Simulation summary

When the reaction O-H* + ZnEt2 → O-ZnEt* + C2H6 (first ligand exchange) on monoclinic ZrO2(001) hydroxylated to 7.5 bridging OH/nm² (cell area 1.07 nm²) is calculated with r²SCAN+rVV10 (remark: charges from the smooth valence density), the effective Bader charge at the TS geometry of the H atom taking part in the reaction is 0.44 e, the effective Bader charge at the TS geometry of the Zn atom taking part in the reaction is 1.00 e and the effective Bader charge at the TS geometry of the C atom taking part in the reaction is -0.32 e.